Computed values

MoHF$_{4}$ adsorbed on the Mo (110) facet by rev-vdW-DF2 (remark: this method missed its lab check; some starts fell apart, so it may be short-lived) -> formation energy relative to Mo(s), HF(g) and H$_{2}$(g) -4.12 eV